Computed values

PBEsol + Landauer transport gives H at the Σ3 (111)[1-10] symmetric tilt grain boundary in bcc W (interstitial, 2.87 solute atoms per nm²) (remark: the same calculation in r2SCAN missed its lab check on pure metals' clean boundaries; may not be converged) a Δγ_GB (specific resistance change from the clean GB) of 0.040 fΩ m², an area-normalized resistance of 1.45 fΩ m², a mean electron reflection probability of 57.4 % and a Landauer conductance per unit area of 0.3954 ×10¹⁵ S/m². PBEsol + Landauer transport predicts that the fcc Cu Σ13 (431)[-111] symmetric tilt GB with F at the boundary (substituting for Cu, 1.02 solute atoms per nm²) (remark: the same calculation in r2SCAN missed its lab check on pure metals' clean boundaries; may not be converged) has a Δγ_GB (specific resistance change from the clean GB) of 0.088 fΩ m², an area-normalized resistance of 0.228 fΩ m², a mean electron reflection probability of 20.9 % and a Landauer conductance per unit area of 0.9158 ×10¹⁵ S/m². PBEsol + spin-orbit coupling + Landauer transport gives F at the Σ3 (111)[1-10] symmetric tilt grain boundary (coherent twin) in fcc Ir (substituting for Ir, 3.12 solute atoms per nm²) (remark: the same calculation in r2SCAN missed its lab check on pure metals' clean boundaries; may not be converged) a Δγ_GB (specific resistance change from the clean GB) of 0.285 fΩ m², an area-normalized resistance of 0.423 fΩ m², a mean electron reflection probability of 43.4 % and a Landauer conductance per unit area of 1.025 ×10¹⁵ S/m².